Computed values

α-GaN, Sb atom occupying a N lattice site, charge +2, spin 1, about C1 symmetry, nucleus: Ga with 3 N at 1.91 to 1.92 Å and 1 Sb at 2.44 Å, 2.44 Å from the atom with the most spin; PBEsol on HSE06 geometries (remark: the ground state is unsure; the isotropic part lacks core polarization); A_iso(⁶⁹Ga): -26.9 MHz; dipolar hyperfine coupling T(⁶⁹Ga) (A∥ = A_iso + 2T): 2.45 MHz
monoclinic InGaZnO4 (P2/m, #10), Fe atom occupying a Ga lattice site, Ga and Zn ordered in rows, charge 0, spin 5/2, about Cs symmetry, nucleus: Ga with 5 O at 1.87 to 2.17 Å, 3.31 Å from the atom with the most spin, mean of 2 alike; DD-PBE0 on HSE06 geometries (remark: the isotropic part lacks core polarization); A_iso(⁶⁹Ga): 7.01 MHz; dipolar hyperfine coupling T(⁶⁹Ga) (A∥ = A_iso + 2T): 0.78 MHz
β-Ga2O3 (C2/m, #12), O interstitial, charge -1, spin 1/2, about Ci symmetry, nucleus: Ga with 5 O at 1.86 to 2.00 Å, 2.0 Å from the atom with the most spin, mean of 2 alike; HSE06 (remark: this charge is never the stable one; the isotropic part lacks core polarization); A_iso(⁶⁹Ga): -81.0 MHz; dipolar hyperfine coupling T(⁶⁹Ga) (A∥ = A_iso + 2T): -1.41 MHz